DFT results

crystal & space group & system & theory & E$_{vac}$ − E$_F$ [eV] \\
\hline
Ir2FeGa & Fm-3m & (111) surface & r²SCAN & 4.84 \\
TiV2Tc2 & P4/mmm & (111) surface & r²SCAN & 4.35 \\
Re-Ag-Al compound ReAg$_6$Al$_2$ & I4/mmm & (107) surface plane & PBEsol & 4.40 \\
Hf$_3$TaWSi$_3$N (2$\bar{1}$$\bar{1}$2) & P$\bar{3}$1m & - & PBEsol & 4.03 \\
Ti-Pt compound TiPt$_2$ & Immm & (015) surface plane & r²SCAN & 4.84 \\
Y-Au compound YAu$_3$ & Pmmn & (010) surface plane & r²SCAN & 4.13 \\
scandium hafnium zirconium nitride (Sc$_6$HfZr$_2$N$_6$) & P$\bar{3}$1m & (2$\bar{1}$$\bar{1}$1) surface plane & r2SCAN+rVV10 & 2.99 \\
Ba-Sn-Bi compound Ba$_2$Sn$_2$Bi & Cmmm & (151) surface plane & r2SCAN+rVV10 & 2.86 \\
titanium germanide (TiGe$_2$) & Cmcm & (021) surface plane & r²SCAN & 4.69 \\
silver telluride (AgTe) & P$\bar{4}$2$_1$m & (001) surface plane & r2SCAN+D4 & 4.62 \\
Gd-Rh compound GdRh$_3$ & R$\bar{3}$m & (0001) surface plane & r²SCAN & 2.90 \\
Hf$_2$BN (10$\bar{1}$2) & P6$_3$/mmc & - & r²SCAN & 3.68 \\
magnesium vanadium boride (Mg$_2$VB$_4$) & R$\bar{3}$m & (0001) surface plane & r²SCAN & 4.40 \\
Sc-Ti-Al compound Sc$_2$Ti$_5$Al$_{13}$ & P4/mmm & (115) surface plane & r²SCAN & 4.26 \\
Y-Ru-Sn compound Y$_2$Ru$_2$Sn & Immm & (011) surface plane & r²SCAN & 4.08 \\
Zr-Cu-Zn compound ZrCu$_2$Zn & Fm$\bar{3}$m & (110) surface plane & r²SCAN & 4.00 \\